PBEsol gives W6 cluster adsorbed on clean TiN(100) (non-reacted adsorption configuration) (remark: the same calculation in r2SCAN+rVV10 missed its lab check; a larger cell may hold a lower, longer shape) an energy of the heaped or upright form less the flat-lying form of 0.31 eV.

rev-vdW-DF2 gives a 3-atom Co cluster on α-cristobalite SiO2(101) with 4.9 F per nm² (unreacted with the surface) (remark: the same calculation in r2SCAN+rVV10 missed its lab check; rests on an intact structure that is metastable against reacting with the surface; the flat form isn't level) an energy of the heaped or upright form less the flat-lying form of 0.04 eV.

r²SCAN+rVV10 predicts that In_6 supported on the 0.25 ML (2×2) phase of hcp-bound O on Ru(0001) (non-reacted adsorption configuration) (remark: this method missed its lab check; a larger cell may hold a lower, longer shape; the slab's magnetism may be an artefact) has an energy of the heaped or upright form less the flat-lying form of 0.77 eV.

r²SCAN+rVV10 predicts that Mo6 adsorbed on single-layer 1T-PtSe2 (non-reacted adsorption configuration) (remark: this method missed its lab check; a larger cell may hold a lower, longer shape; rests on an intact structure that is metastable against reacting with the surface; the flat form isn't level) has an energy of the heaped or upright form less the flat-lying form of -1.94 eV.

PBEsol gives a 2-atom Ru cluster on bare TiC(100) (unreacted with the surface) (remark: the same calculation in r2SCAN+rVV10 missed its lab check) an energy of the heaped or upright form less the flat-lying form of 3.60 eV.

r²SCAN+rVV10 predicts that a 2-atom Au cluster on bare Si(100), with buckled dimers (p(2×2)) (unreacted with the surface) (remark: this method missed its lab check; may include a change of the surface itself; a much lower form may have been missed; the heaped form may be barely stable, or a saddle) has an energy of the heaped or upright form less the flat-lying form of 2.67 eV.

rev-vdW-DF2 predicts that Pt_2/ZnO(10-10) (wurtzite, bare surface) (non-reacted adsorption configuration) (remark: the same calculation in r2SCAN+rVV10 missed its lab check) has an energy of the heaped or upright form less the flat-lying form of 0.86 eV.

HSE06+D3(BJ)//r²SCAN+rVV10 predicts that cluster of 6 W atoms on freestanding single-layer MoS2 with one S vacancy per 16 top-layer S sites (non-reacted adsorption configuration) (remark: the same calculation in r2SCAN+rVV10 missed its lab check; the flat form isn't level) has an energy of the heaped or upright form less the flat-lying form of -0.98 eV.

r²SCAN+rVV10 gives a 2-atom molybdenum nucleus on the clean α-MoO3(010) surface (non-reacted adsorption configuration) (remark: this method missed its lab check; an atom lies within the surface) an energy of the heaped or upright form less the flat-lying form of 0.61 eV.

HSE06+D3(BJ)//r²SCAN+rVV10 predicts that Al_2 on one layer of hexagonal BN (h-BN) (non-reacted adsorption configuration) (remark: the same calculation in r2SCAN+rVV10 missed its lab check) has an energy of the heaped or upright form less the flat-lying form of 0.41 eV.

RPBE gives a 4-atom Ni cluster on bare WC(0001), ending in W (unreacted with the surface) (remark: the same calculation in r2SCAN+rVV10 missed its lab check) an energy of the heaped or upright form less the flat-lying form of 1.45 eV.

PBEsol predicts that W5 cluster adsorbed on clean ZrN(100) (non-reacted adsorption configuration) (remark: the same calculation in r2SCAN+rVV10 missed its lab check) has an energy of the heaped or upright form less the flat-lying form of -0.99 eV.

r²SCAN+rVV10 predicts that a 2-atom Au cluster on monolayer WS2 (unreacted with the surface) (remark: this method missed its lab check) has an energy of the heaped or upright form less the flat-lying form of -0.67 eV.

r²SCAN+rVV10 gives a 5-atom Al cluster on bare monoclinic HfO2(-111) (unreacted with the surface) (remark: this method missed its lab check; the flat form isn't level) an energy of the heaped or upright form less the flat-lying form of -0.34 eV.

rev-vdW-DF2 predicts that a 2-atom Ru cluster on β-Si3N4(10-10) with 4.5 NH2 and 4.5 NH per nm² (unreacted with the surface) (remark: the same calculation in r2SCAN+rVV10 missed its lab check; may include a change of the surface itself; a lower flat form between the capping groups may have been missed) has an energy of the heaped or upright form less the flat-lying form of 0.05 eV.

HSE06+D3(BJ)//r²SCAN+rVV10 predicts that a 4-atom palladium nucleus on the clean α-Al2O3(0001) surface (non-reacted adsorption configuration) (remark: the same calculation in r2SCAN+rVV10 missed its lab check; the flat form isn't level) has an energy of the heaped or upright form less the flat-lying form of 0.26 eV.

PBEsol gives a 4-atom In cluster on monolayer WSe2 (unreacted with the surface) (remark: the same calculation in r2SCAN+rVV10 missed its lab check) an energy of the heaped or upright form less the flat-lying form of 0.59 eV.

rev-vdW-DF2 gives Pt4 cluster adsorbed on clean MgO(100) (non-reacted adsorption configuration) (remark: the same calculation in r2SCAN+rVV10 missed its lab check; the flat form isn't level) an energy of the heaped or upright form less the flat-lying form of -1.48 eV.

PBEsol predicts that an adsorbed Al5 cluster on fully H-capped 4H-SiC(0001) (one Si–H bond per top-layer Si) (non-reacted adsorption configuration) (remark: the same calculation in r2SCAN+rVV10 missed its lab check; a larger cell may hold a lower, longer shape; rests on an intact structure that is metastable against reacting with the surface) has an energy of the heaped or upright form less the flat-lying form of -0.26 eV.

r²SCAN+rVV10 predicts that a supported Ru cluster (6 atoms) on clean TiO2(110) in the rutile structure (non-reacted adsorption configuration) (remark: this method missed its lab check; depends on the slab's thickness; the flat form isn't level) has an energy of the heaped or upright form less the flat-lying form of -2.31 eV.

PBEsol predicts that an Au cluster of 3 atoms on θ-TaN(0001) with the next N layer fully replaced by NH (non-reacted adsorption configuration) (remark: the same calculation in r2SCAN+rVV10 missed its lab check; an idealized termination) has an energy of the heaped or upright form less the flat-lying form of 0.40 eV.

RPBE predicts that adsorbed Ru cluster of size n = 4 on Rh(111) (non-reacted adsorption configuration) (remark: the same calculation in r2SCAN+rVV10 missed its lab check; its magnetic state differs between methods) has an energy of the heaped or upright form less the flat-lying form of 1.14 eV.

PBEsol predicts that Ni5 cluster adsorbed on clean GaN(10-10) (non-reacted adsorption configuration) (remark: the same calculation in r2SCAN+rVV10 missed its lab check) has an energy of the heaped or upright form less the flat-lying form of 0.01 eV.

PBEsol predicts that a 4-atom Au cluster on Ti(0001) (unreacted with the surface) (remark: the same calculation in r2SCAN+rVV10 missed its lab check; the program warned about an electronic state; the slab's magnetism may be an artefact) has an energy of the heaped or upright form less the flat-lying form of 1.80 eV.